Computed values

## MgZnO2 (space group P3m1), P3m1 order with 17% unlike pairs
MACE-MPA-0+D3(BJ) (machine-learned potential) results
energy relative to the P3m1 order with 33% unlike pairs: 1.340 meV/atom

## MgZn2O3 (space group P63mc)
DFT-PBE results
energy relative to the P3m1 order with 33% unlike pairs: 0.262 meV/atom